Task: estimate the rev-vdW-DF2 result for a nanosheet of W₃Se₅S (remark: doubtful: the cell and its end members may not have kept one structure).
Answer: energy of mixing from WS2 and WSe2 as such sheets 0.261 meV/atom